First-principles data

monoclinic Sc₅Al (space group P2₁/m) | r2SCAN | enthalpy of formation: -0.17 eV atom⁻¹